Calculated properties

- Fe3Ni2 [C2/m], -2.25% uniaxial strain along [001]: DFT-PBEsol density of states within about 0.2 eV of the Fermi level 1.126 states/eV per atom, spin polarisation near the Fermi level -38.57 %, largest spin moment on one atom 2.460 μB, uniaxial stress, positive in tension -8.424 GPa; vs measured: unstrained Fe0.6Ni0.4 (alloy, Fm-3m): ordered moment 2.44 μB (polycrystal, for Fe, 298 K, disordered, neutron scattering)
- AuITe2 [Pmma], -2.4% uniaxial strain along [010]: PBE+D3 (remark: doubtful) density of states within about 0.2 eV of the Fermi level 0.188 states/eV per atom
- ordered GeSe0.5Te0.5, two-dimensional crystal, +0.5% biaxial strain in its plane: r2SCAN+rVV10 hole mass (harmonic mean over directions) 0.157 m_e, energy relative to the unstrained cell 0.303 meV/atom, mean in-plane stress, positive in tension 0.591 N/m
- T2-B2SiV5, +0.8% biaxial strain in the (100) plane: PET-OMat-S (machine-learned potential) energy relative to the unstrained cell 2.133 meV/atom, mean in-plane stress, positive in tension 3.814 GPa
- Au3KS2 [C2/m], -1.5% biaxial strain in the (001) plane: PET-MAD-S 1.6+D3(BJ) (machine-learned potential) (remark: doubtful: it relaxed to a cell whose proportions differ from the given one's by over 8%) energy relative to the unstrained cell 1.008 meV/atom, mean in-plane stress, positive in tension -0.411 GPa
- Bi3GeS7Sb [P3m1]: rVV10 calculated band gap 0.49 eV
- C6GeSi5 [P3m1], +3% uniaxial strain along [11-20], other dimensions held: HSE06@PBE calculated band gap 2.32 eV
- β′-AuZn, -3.6% biaxial strain in the (001) plane: DFT (r2SCAN) density of states within about 0.2 eV of the Fermi level 0.227 states/eV per atom, mean Fermi velocity 15.81 10⁵ m/s, mean in-plane stress, positive in tension -0.370 GPa